Calculated properties

With HSE06+D3(BJ), we obtain for BiIO4 (No. 29) a calculated max. energy gap near EF of 3.584 eV and a calculated energy separation between the highest filled and lowest empty states of 3.584 eV. Experimentally, it has an optical gap of 3.27 eV (indirect, hydrothermal photocatalyst powder, UV-vis diffuse reflectance Tauc).
Calculations on Ga14Se7BiTe13 (P1) with hybrid DFT (HSE06) yield a calculated max. energy gap near EF of 1.587 eV and a calculated energy separation between the highest filled and lowest empty states of 0.000 eV.